{"compound": "MgHf2Pt4Zn", "space_group": "R-3m, #166", "system": "(10-10) surface plane, 6.5 Å thick", "method": "HISS", "remark": "doubtful: it includes the strain energy of another functional's geometry", "surface energy [J/m²]": 1.68}
{"compound": "orthorhombic Cu2GeSe3", "system": "germanium-site gold, substitution level 1/5", "method": "GAM", "average DOS within approximately ±0.4 eV of the Fermi level [states/eV per atom]": 0.332}
{"compound": "Sc4SiGeO10", "space_group": "I-4m2, #119", "method": "DFT-PBEsol", "orientationally averaged effective hole mass (harmonic average) [m_0]": 1.950, "polycrystalline shear modulus in the Voigt-Reuss-Hill approximation [GPa]": 83.42, "VRH-averaged elastic modulus E [GPa]": 214.4, "max. Γ phonon freq. (computed cell) [1/cm]": 902.6, "enthalpy of mixing ΔH_mix from the I41/amd end members Sc2SiO5 and Sc2GeO5 [meV per atom]": 3.114, "Poisson's ratio (Voigt–Reuss–Hill average)": 0.285}
{"compound": "RhPtAl2", "space_group": "P4/mmm", "method": "PBEsol+DMFT", "largest long-lived d-shell local moment in the paramagnetic state [μ_B]": 0.016, "instantaneous d-shell moment (maximum over sites) [μ_B]": 1.114, "quasiparticle mass enhancement 1/Z": 1.037}
{"compound": "Ta3WS6Te2", "space_group": "P1, #1", "system": "neutral sulfur-site vacancy (site 5 of 6), 24 atoms per supercell", "method": "rev-vdW-DF2", "average DOS within approximately ±0.4 eV of the Fermi level [states/eV per atom]": 0.545}
{"compound": "MoSi2O6", "space_group": "C2/c, #15", "system": "(001) surface plane, 9.7 Å thick", "method": "PET-MAD-S 1.6 (machine-learned potential)", "surface energy [J/m²]": 1.65}
{"compound": "Cs2ThI6", "space_group": "P-3m1, #164", "system": "(10-10) surface plane, 21.7 Å thick", "method": "DFT-PBEsol", "valence band maximum below the vacuum level [eV]": 5.54}
{"compound": "GeP", "space_group": "R3m, #160", "system": "freestanding sheet, layer count 2", "method": "rVV10", "remark": "doubtful", "electron affinity [eV]": 4.80}
{"compound": "Sc3RuPt2", "space_group": "P4/mmm, #123", "system": "(110) surface plane, 4.6 Å thick", "method": "DFT-PBEsol", "electron work function [eV]": 3.80}
{"compound": "Ti5Ge2Si", "space_group": "Fmmm, #69", "method": "DFT-r2SCAN", "average DOS within approximately ±0.4 eV of the Fermi level [states/eV per atom]": 1.012}
{"compound": "AlGa2N3", "space_group": "Cmc2_1, #36", "system": "(100) surface plane, 14.2 Å thick", "method": "DFT-PBEsol", "surface energy [J/m²]": 1.90}
{"compound": "Al2TaNbO8", "space_group": "P2, #3", "method": "DFT-r2SCAN", "average nearest-neighbor distance around Al (CN = 6) [Å]": 1.914}
{"compound": "Sr2SnO4", "space_group": "P4_2/ncm, #138", "system": "oxygen-site hydrogen (site 3 of 3), substitution level 1/16", "method": "PBEsol+D3(BJ)", "remark": "doubtful: it includes the strain energy of another functional's geometry", "ΔE_sub [eV]": 4.76}
{"compound": "Ti3In", "space_group": "Fm-3m, #225", "system": "(110) surface plane, 9.3 Å thick", "method": "PET-OMat-S (machine-learned potential)", "remark": "doubtful: the cells may differ in a second way, such as a distortion that only some of them made, so their differences needn't come from the stated change", "surface energy [J/m²]": 1.28}
{"compound": "Zr6FeSb2", "space_group": "P31m, #157", "system": "zirconium-site hafnium (14-fold site), substitution level 1/18", "method": "MS-PBEl", "average DOS within approximately ±0.4 eV of the Fermi level [states/eV per atom]": 0.951}
{"compound": "MgZn2Al3Sb3Te3", "space_group": "Cm, #8", "method": "PBEsol+D3(BJ)", "remark": "doubtful: it includes the strain energy of another functional's geometry", "enthalpy of formation [eV per atom]": -0.22}
{"compound": "MgCN2", "space_group": "Pnma, #62", "system": "nitrogen-site sulfur (site 2 of 2), substitution level 1/16", "method": "DFT-r2SCAN", "ΔE_sub [eV]": 3.29}
{"compound": "MgCdHg2Te4", "space_group": "P4mm, #99", "method": "DFT-PBEsol", "average DOS within approximately ±0.4 eV of the Fermi level [states/eV per atom]": 0.446}
{"compound": "Sc5Si2Te2", "system": "(001) film, about 11 Å thick (on the ordered crystal's own axes), with La for the outermost Sc", "method": "DFT-PBEsol", "average DOS within approximately ±0.2 eV of the Fermi level [states/eV per atom]": 0.958}
{"compound": "V2Mo2Ge3Si5", "space_group": "Amm2, #38", "method": "MS-B86bl", "average DOS within approximately ±0.4 eV of the Fermi level [states/eV per atom]": 0.353}
{"compound": "α-RuP4", "space_group": "P2_1/c, #14", "system": "(010) surface plane, 7.0 Å thick", "method": "DFT-PBEsol", "electron work function [eV]": 5.13}
{"compound": "ordered CdS0.375Se0.625", "space_group": "P3m1, #156", "system": "selenium-site antimony (site 2 of 5), substitution level 1/15", "method": "OFR2", "remark": "doubtful: the moment doesn't fit the electron count, so bands are partly filled on this k-mesh", "calculated largest eigenvalue gap in the neighborhood of the Fermi level [eV]": 0.238, "calculated occupied-unoccupied gap [eV]": 0.000}
{"compound": "Mg3Rh3Bi", "space_group": "R-3m, #166", "system": "bismuth-site gold, substitution level 1/4", "method": "r²SCAN+rVV10", "average DOS within approximately ±0.4 eV of the Fermi level [states/eV per atom]": 0.251}
{"compound": "Sc3CP", "space_group": "Cmcm, #63", "method": "DFT-HSE06", "calculated E_g [eV]": 0.00}
{"compound": "Zr3Ir2NiZnAl2", "space_group": "Amm2, #38", "system": "(010) surface plane, 6.1 Å thick", "method": "DFT-HSE06", "average DOS within approximately ±0.2 eV of the Fermi level [states/eV per atom]": 0.525}
{"compound": "AuNiBi2", "space_group": "P-3m1, #164", "system": "(10-10) surface plane, 11.3 Å thick", "method": "DFT-HSE06", "average DOS within approximately ±0.2 eV of the Fermi level [states/eV per atom]": 0.336}
{"compound": "Sr6S5Se", "space_group": "C2/m, #12", "method": "r²SCAN+rVV10", "atomic volume [Å^3/atom]": 27.7}
{"compound": "LiCN4H2O", "space_group": "P-1, #2", "system": "freestanding sheet, layer count 2", "method": "rVV10", "m_e* [m_0]": 4.93}
{"compound": "RaB2PbO6", "space_group": "R-3, #148", "system": "boron-site aluminum, substitution level 1/8", "method": "r²SCAN+rVV10", "remark": "doubtful", "calculated largest eigenvalue gap in the neighborhood of the Fermi level [eV]": 2.088}
{"compound": "Ti3TaGe2Si6", "space_group": "C222", "system": "neutral Si vacancy (14-fold site), 24-atom cell", "method": "vdW-DF-cx", "average DOS within approximately ±0.4 eV of the Fermi level [states/eV per atom]": 0.452}
{"compound": "LaFeO3", "space_group": "Pnma, #62", "system": "oxygen-site bromine (5-fold site), substitution level 1/24", "method": "DFT-HSE06", "remark": "doubtful", "total spin magnetic moment of the cell [μ_B]": 27}
{"compound": "Cs2SeCl6", "space_group": "Fm-3m, #225", "system": "(110) surface plane, 14.5 Å thick", "method": "HSE12s", "calculated direct band gap [eV]": 3.590}